First-principles data

When a scandium dopant on a magnesium site adjacent to a titanium dopant on a magnesium site in periclase (magnesium oxide) (lowest-energy configuration for each charge state) is calculated with r²SCAN (remark: the pair may not be bound; not checked against measurements), the (2+/+) thermodynamic transition level above the valence band edge is 3.50 eV, the dε(+2/+1)/dP, referenced to the VBM is -6 meV/GPa and the shift per unit pressure of the (+2/+1) trap depth measured from the conduction band edge, E_C − E_T is 67 meV/GPa.
We ran HSE06 on Ge on Si's site next to N on O's site in alpha-quartz SiO2 (space group P3221) (in its lowest form at each charge) (remark: its two charges lie on unlike sites or axes; not checked against measurements) and found that its (+/0) thermodynamic transition level above the valence band edge is 1.17 eV, its dε(+1/0)/dP, referenced to the VBM is 1 meV/GPa and its shift per unit pressure of the (+1/0) trap depth measured from the conduction band edge, E_C − E_T is 104 meV/GPa.
When vanadium (V, which isn't a vacancy) on Ge's site in rutile GeO2 (space group P42/mnm) (net spin 1 μB at charge 0 and 2 μB at charge -1) is calculated with HSE06, the (0/-) thermodynamic transition level above the valence band edge is 2.68 eV and the (0/-) thermodynamic transition level below the conduction band edge is 1.09 eV.
When a gold dopant on a gallium site in zinc-blende gallium arsenide (space group No. 216) (overall spin moment 1 μB when the defect charge is -1, 0 μB when it is -2) is calculated with HISS (remark: this method missed its lab check), the (-/2-) thermodynamic transition level above the valence band edge is 0.85 eV and the (-/2-) thermodynamic transition level below the conduction band edge is 0.87 eV.